[HSE06+D3(BJ)] an O dangling bond (backed by two Al) near the interface of amorphous Al2O3 on monolayer MoS2, 1.7 Å into the amorphous Al2O3 from interface 1 (remark: one site in one model): net spin magnetic moment in charge state 0 = 1 μ_B, closest-neighbor bond length of the O atom, to Al, charge state 0 = 1.83 Å, atomic charge of O in the intrinsic atomic orbital basis, charge state 0 = -0.46 e, maximum Hirshfeld spin moment on a single atom (O), charge state 0 = 0.82 μ_B
[r2SCAN] m-HfO₂, Ta interstitial (Taᵢ), spin-polarized, total moment 1 μB at charge state +4 and 0 μB at charge state +3 (remark: the spin is unsure; the host also self-traps holes; such energies were too low in their lab check): classical (Franck-Condon) emission energy for radiative hole capture at charge +3 = 1.60 eV, Franck-Condon photoionization energy for hole release from charge +4 = 3.07 eV
[LDA] wurtzite Zn₀.₆₇Mg₀.₃₃O doped with Na on 4.17% of cation sites and charge-compensated by vacancies on 2.08% of the O sites, fully relaxed, single Zn₃₀Mg₁₆Na₂O₄₇ SQS, single domain (remark: not checked against measurements): C11 = 194 GPa, C12 = 117 GPa, C13 = 103 GPa, C33 = 177 GPa, C44 = 39 GPa
[ωB97M-V//ωB97X-D3(BJ)] gas-phase dissociation LaCp3 → LaCp2 + Cp (remark: not checked against measurements): BDE at 0 K = 4.38 eV
[rev-vdW-DF2] SiHCl₂(ads) on the mixed Si–Ti termination of C54-TiSi₂(131) (unit cell edges a < b < c) (remark: this method missed its lab check; some starts fell apart, so it may be short-lived): formation energy E_f with respect to gaseous HCl, SiH₄ and H₂ = -3.55 eV
[r2SCAN] Al-doped Σ11 (332)[1-10] symmetric tilt grain boundary in fcc Cu, on a Cu site at a distance of 3.3 Å from the grain boundary plane, 1 solute atom per 1.20 nm² of boundary (remark: this method missed its lab check): segregation energy relative to a substitutional site in bulk Cu (negative = favorable segregation) = 0.00 eV
[HISS] an O vacancy near the interface of amorphous SiO2 on amorphous InGaZnO4, 1.5 Å into the amorphous SiO2 from interface 2, at a site bonded to 2 Si, Fermi level at the VBM of amorphous InGaZnO4, against O2 molecules (remark: one site in one model; not converged with the cell's size; not checked against measurements): E^f (q = +1) = 1.38 eV
[ωB97X-D3(BJ)] gaseous TaF5(NH3), name: amminepentafluorotantalum: zero-point energy E_ZP = 1.373 eV
[optB88-vdW//rev-vdW-DF2] RhCl(PF3) adsorbed on Rh(111) precovered with 4.0 I per nm², 1.01 nm² cell (remark: the same calculation in rev-vdW-DF2 missed its lab check on clean surfaces): E_form (ref. Rh(s), HCl(g), HF(g), PH₃(g), H₂(g)) = -3.19 eV, ΔΔE_ads vs. clean surface (positive = weaker binding) = 0.24 eV
[HSE06-D3(BJ)//r²SCAN+rVV10 with a ωB97M-V cluster correction] (0001) surface of β-Si₃N₄ terminated by NH₂ (6.0 nm⁻²) and NH (6.0 nm⁻²), etch step (*N)SnF3 + HF(g) + H2O(g) → *NH + H2O(g) + SnF4(g) (HF breaking the last Sn-N back bond, with H2O as the proton's relay; once the site has reacted with 2 HF; Sn in place of the reacting Si atom; the site also has a dative bond to *NH; the site also has a dative bond to *NH2), A_cell = 1.50 nm² (remark: not checked against measurements): total adsorption energy of the two co-adsorbed reactants (negative for exothermic adsorption) = -1.15 eV, net energy change from isolated reactants to isolated products = 1.46 eV, ΔE_rxn from isolated reactants to adsorbed products (before desorption) = -1.54 eV, energy to remove the two co-adsorbed product molecules to the gas phase = 3.00 eV
[r²SCAN with HSE06 band edges] ζ-Nb₂O₅, As interstitial (Asᵢ), best-case growth conditions for incorporation, μ_As = 0 eV with the elemental standard state as zero (remark: a lower state may be missing; not checked against measurements): formation energy (charge +3, Fermi level at VBM) = -6.01 eV, formation energy (charge +1, Fermi level at VBM) = 1.21 eV, formation energy (charge 0, Fermi level at VBM) = 4.86 eV, formation energy (charge -1, Fermi level at VBM) = 8.05 eV
[LAK] V₃CP in No. 63, structure optimized with r2SCAN, axes chosen so that b > c > a: G/A (ballistic) across (001) = 0.758 ×10¹⁵ S/m², G/A (ballistic) across (100) = 0.672 ×10¹⁵ S/m², G/A (ballistic) across (010) = 0.449 ×10¹⁵ S/m², G/A (ballistic) across (110) = 0.652 ×10¹⁵ S/m², G/A (ballistic) across (101) = 0.710 ×10¹⁵ S/m², G/A (ballistic) across (011) = 0.675 ×10¹⁵ S/m²